Crystal & Space group & Method & Result \\
\hline
CoNiIr & Imm2 & r2SCAN & magnetic moment per atom 1.1 Bohr magnetons per atom \\
rhombohedral Mn3CoO8 & R-3m, #166 & r2SCAN+U+rVV10 & calculated minimum vertical gap between the valence and conduction bands 1.59 eV \\